DFT results

* elementary step AlH(CH3)2I* → Al(CH3)2I* + H* on the Al/Cu-terminated η2-CuAl(001) surface, with cell axes ordered b < c < a: rev-vdW-DF2 (remark: the barrier may be too low, as DFT didn't follow the whole path) Al-H distance in the transition state (breaking bond) 2.81 Å, magnitude of the transition state's imaginary frequency (rigid slab) 252 cm-1, net Bader charge on the adsorbate in the transition state -0.70 e, zero-point correction to the forward barrier -0.06 eV
* baddeleyite (zirconia), pair made of fluorine at the oxygen position and fluorine at the oxygen position, charge +1, spin 1/2, on the O site with 3 Zr at a mean 2.09 Å and the O site with 3 Zr at a mean 2.09 Å, about C1 symmetry, nucleus: Zr with 7 O at 2.05 to 2.25 Å, 3.34 Å from the atom with the most spin: HSE06 (remark: hardly checked against measurements for such a metal; much of the isotropic part may be the PAW potential's error; the isotropic part is numerically unsure by about 3 MHz; the orbital term is left out, and may be large; the isotropic part lacks core polarization) isotropic ⁹¹Zr hyperfine coupling a -7.27 MHz